| compound | symmetry | theory | remark | result |
|---|---|---|---|---|
| La2Zr3Zn2 | R3m | r2SCAN | - | imaginary part of the interband dielectric function at 0.5 eV 95; imaginary part of the interband dielectric function at 0.75 eV 56; imaginary part of the interband dielectric function at 1 eV 41; imaginary part of the interband dielectric function at 1.25 eV 41; imaginary part of the interband dielectric function at 1.5 eV 35; imaginary part of the interband dielectric function at 2 eV 25 |
| CoSn2V3P6O24 | P1 | r²SCAN+U shifted to the HSE06 gap | - | computed absorption onset energy minus bandgap 0.35 eV; direct absorption onset at α = 10 μm⁻¹ 3.54 eV; direct-transition absorption coefficient α(589 nm) 0.00 per μm; ideal solar cell efficiency for a 0.5 μm thick absorber with direct absorption only 11.0 % |
| Al11NiLa | C2/m | r2SCAN | - | La 5d orbital occupancy per atom 2.5; La 5d-band center vs. EF (occupied states) -2.75 eV; La 4f orbital occupancy per atom 0.2; La 4f-band center vs. EF (occupied states) -1.19 eV; Ni 3d orbital occupancy per atom 8.9; Ni 3d-band center vs. EF (occupied states) -2.55 eV |
| ZnY5Te4 | I4/m | r²SCAN+rVV10 | - | L* (CIELAB colour) 64; a* value 0.00; colour coordinate b* 9; CIELAB chroma C* 9 |
| BaMo2P4O14 | C2/c | r²SCAN+U | - | net magnetization 0.13 T |
| MgRb6S4 | P63mc | r²SCAN+rVV10 | - | electric field gradient Vzz at Mg 0.048 ×10²¹ V/m²; magnesium electric field gradient (EFG) asymmetry parameter 0.00; absolute value of eQV_zz/h at the magnesium nucleus 0.230 MHz; highest NQR transition frequency for Mg 0.069 MHz |
| Ni10SrP6 | Cmce | r2SCAN | - | ⟨V_Bader⟩(Sr) 18.1 Å3; ⟨V_Bader⟩(Ni) 10.9 Å3; ⟨V_Bader⟩(P) 15.6 Å3 |
| Ca2Pt2Ag | Immm | r2SCAN | metallic, and in good metals electrons carry most of the heat | B/G ratio 2.86; P-wave velocity VP 3.76 km/s; shear sound velocity 1.84 km/s; mean sound velocity vm 2.06 km/s; θD 221 K; amorphous limit of the lattice thermal conductivity 0.53 W/m·K |
| Cr2Ca2O7 | C2/m | r²SCAN+U | - | cell volume per atom 14.5 A^3/atom |
| ZnPdScY | P4mm | r2SCAN | - | Zn 3d orbital occupancy per atom 9.9; Zn 3d-band center vs. EF (occupied states) -7.27 eV |
| spinel MnLu2Se4 | - | r²SCAN+rVV10 | - | spacing between the uppermost valence band and the next one of like spin 0.00 eV |
| AlCr3V4 | P4/mmm | r2SCAN | - | imaginary part of the interband dielectric function at 0.5 eV 60; imaginary part of the interband dielectric function at 0.75 eV 46; imaginary part of the interband dielectric function at 1 eV 35; imaginary part of the interband dielectric function at 1.25 eV 25; imaginary part of the interband dielectric function at 1.5 eV 22; imaginary part of the interband dielectric function at 2 eV 27 |
| Ni3Ce7 | P63mc | r2SCAN | - | total magnetic moment per atom 0.00 μB/atom |
| C18H8Cl2F3N5O2 | P-1 | r²SCAN+rVV10 | - | ⟨V_Bader⟩(C) 9.4 Å3; ⟨V_Bader⟩(H) 6.1 Å3; ⟨V_Bader⟩(O) 16.5 Å3; ⟨V_Bader⟩(N) 13.9 Å3; ⟨V_Bader⟩(Cl) 29.2 Å3; ⟨V_Bader⟩(F) 15.1 Å3 |
| GaIn3Mg | P-1 | r2SCAN | - | nearest-neighbour bond length d(In–Ga) 2.89 Å; nearest-neighbour bond length d(Mg–Ga) 2.94 Å; In–In nearest-neighbor distance 3.04 Å |
| Pb2YbSbO6 | C2/m | r2SCAN | - | net magnetization 0.083 T |